Simulation summary

At the r2SCAN-L level, ordered Cd0.25Mg0.25Zn0.5Te in #82 (remark: doubtful: it includes the strain energy of another functional's geometry) shows a formation energy from the elements of -0.65 eV/atom.